DFT results

Crystal & Space group & Case & Functional & Remark & Result & measured \\
\hline
hcp Hf & - & (10-10) plane strained biaxially by -0.75% & GGA-PBEsol & without LO-TO splitting & top optical phonon 113 cm-1 & - \\
orthorhombic PVO$_{4}$ & Cmcm & ↑↓↑↓ spin stacking of (001) planes & GGA-PBEsol & - & density 3.839 g/cm³; mean distance to the nearest neighbour 1.607 Å & - \\
BC$_{2}$N & P222$_{1}$ & at 2 GPa & GGA-PBE & - & lowest optical phonon at the zone centre (negative if imaginary) 689.1 cm⁻¹; mean electronic relative permittivity 5.644 & - \\
Hf$_{2}$Li$_{6}$O$_{7}$ & C2/c & - & GGA-PBE & - & energy of formation -2.67 eV/atom & - \\
InZr$_{2}$C MAX phase & - & under biaxial strain of +3% in the (0001) plane, other dimensions fixed & MACE-MPA-0 (machine-learned potential) & - & energy relative to the unstrained cell 29.02 meV/atom; mean in-plane stress, positive in tension 7.739 GPa & - \\
VN & P6$_{3}$/mmc & under biaxial strain of -3% in the (0001) plane, other dimensions fixed & GFN1-xTB (tight binding) & - & energy relative to the unstrained cell 8.218 meV/atom; mean in-plane stress, positive in tension -8.406 GPa & - \\
MnCoV4O8 & I-4 & - & r²SCAN & - & net moment 0.00 μB/atom & - \\
La2RuGaO6 & P4/mmm & at 3 GPa & GGA-PBEsol & - & lattice constant a 3.865 Å; lattice constant c 7.801 Å; density 7.759 g/cm³; mean distance to the nearest neighbour 2.087 Å; mean distance from the Ga site to its 6 nearest neighbours 1.927 Å & - \\
HfZrPb$_{2}$O$_{6}$ & I4mm & - & GGA-PBEsol & - & volume 14.2 Å³/atom & - \\
ice VIII (H$_{2}$O) & - & - & PBE+D3(BJ) & - & computed smallest direct gap 5.635 eV & H2O (ice, P63/mmc): optical gap 7.4 eV (ultraviolet absorption edge) \\
Pd2GeSi & P4mm & - & GGA-PBEsol & - & energy of formation -0.51 eV/atom & - \\
MoWCSi & Pmm2 & (100) plane strained biaxially by -0.5% & DFT-LDA & - & volume 12.4 Å³/atom & - \\
BiAlPb$_{2}$O$_{6}$ & Fm-3m & at 8 GPa & GGA-PBEsol & - & mean electron mass 0.25 m_e & - \\
ZrHfSiGeTe$_{8}$ & - & sheet, uniaxial ε = +2% along the shortest lattice translation & HSE06@PBE & - & computed smallest direct gap 1.355 eV & - \\
In$_{6}$SrBa & Fm-3m & - & PET-MAD-S 1.6 (machine-learned potential) & - & shear modulus (Hill average) 20.11 GPa; Young's modulus (Hill average) 49.99 GPa; elastic constant C11 52.82 GPa; elastic constant C12 22.24 GPa; elastic constant C44 24.15 GPa; Poisson's ratio (Hill average) 0.243 & - \\
TiSiC$_{2}$ & P3m1 & (0001) plane strained biaxially by +1.2% & PET-OMAD-S+D3(BJ) (machine-learned potential) & - & volume 11.6 Å³/atom & - \\